Calculated properties

We ran rev-vdW-DF2 on Ni(C<sub>2</sub>H<sub>5</sub>)Cl adsorbed on the Al-terminated Ni<sub>2</sub>Al<sub>3</sub>(10-11) surface and found that its shortest bond from adsorbate Ni to surface Al is 2.34 Å, its shortest bond from adsorbate C to surface Al is 2.08 Å, its shortest bond from adsorbate Cl to surface Al is 2.33 Å, its Ni-C bond length within the adsorbate is 2.30 Å, its longest C-H bond length within the adsorbate is 1.13 Å and its C-C bond length within the adsorbate is 1.53 Å.